Calculated properties

formula  system  theory  remark  gallium-71 quadrupolar coupling C_Q [MHz]
low-density non-crystalline InGaZnO₄ (mass density 5.24 g/cm³)  Ga atom (bonded to 4 O; 3.15 Å from the defect) at interstitial H (charge +1; as a hydroxyl; nearest metals Ga at 2.4 Å, Ga at 2.5 Å, Zn at 2.9 Å, Zn at 3.1 Å and Ga at 3.2 Å)  HSE06 on r2SCAN geometries  such values missed their lab check; a learned potential made the glass  10.0